Computed values

InAl2N3 in Cmc21, N-site C (CN) by the study of a defect (r2SCAN+rVV10, against HSE06's band edges) => E_f(defect) at E_F = (E_V + E_C)/2 for the most favorable chemical potentials 3.79 eV
LaTh3C4 in R-3m by r2SCAN meta-GGA => magnetic moment per atom 0.00 μ_B/atom
Y12Hf15N28 in R-3m by DFT (PBEsol) => mass per unit volume 9.96 g/cm^3, formation energy ΔE_cp relative to the most competing phases 25 meV per atom, density of states at the Fermi level 0.19 per eV per atom
EuIn11Ge6Te35I in P1 by r2SCAN+rVV10 => volume per atom 38.5 Å³/atom
(001)-oriented Y4Ga2O9 surface in P21/c by r2SCAN meta-GGA => E_surf 1.32 J/m²
Ni2IrPt5Si8H in Cm, no spin by r2SCAN meta-GGA => calculated bandgap energy 0.00 eV
NdThCN in P4/nmm by r2SCAN meta-GGA => mass per unit volume 9.18 g/cm^3, formation energy ΔE_cp relative to the most competing phases 42 meV per atom, density of states at the Fermi level 0.19 per eV per atom
NaAlO2 in Cc by HSE06 hybrid DFT => calculated smallest direct gap 4.74 eV, mass per unit volume 2.79 g/cm^3, formation energy ΔE_cp relative to the most competing phases 75 meV per atom; vs experiment: NaAlO2 (β, Pna21): density = 2.693 g/cm³
Bi5NiPd10Te7 in Cm by r2SCAN meta-GGA => volume per atom 22.5 Å³/atom
CuMg2AlTe4 in Pc, Cu-site Ni (NiCu) by the study of a defect (r2SCAN+rVV10, along one configuration coordinate) => width of the acceptor-related luminescence band at room temperature 0.25 eV, total Huang-Rhys (HR) factor of the defect centre 9.2
Rb3Nb8O12 in P4mm by r2SCAN meta-GGA (remark: the magnetic order is undecided) => largest atomic magnetic moment 0.12 Bohr magnetons, saturation magnetic polarisation J_s 0.01 T, magnitude of the spin polarization at the Fermi level 1 %
HfTa2Hg in P4/nmm by r2SCAN meta-GGA => formation energy per atom -0.01 eV/atom
Ga11ZrO18 in Cm by r2SCAN meta-GGA => average surface energy of the equilibrium crystal shape 0.82 J/m², area fraction of the dominant facet family in the Wulff shape 40 %, flatness of the equilibrium crystal shape 1.34, Wulff shape elongation 1.17, Wulff shape sphericity Ψ 0.85, energy of formation of a 5 nm nanocrystal -2.079 eV/atom
thallium(III) chloride in Pnnm by r2SCAN+rVV10 => bulk modulus B_0 27 GPa
GaSnSbO6 in P42nm, elements: metals by r2SCAN meta-GGA => lowest formation energy of an A_B + B_A antisite defect pair 0.25 eV
1T-TiSe2 in P-3m1 by r2SCAN+rVV10 => shear elastic modulus 25 GPa, modulus of elasticity 61 GPa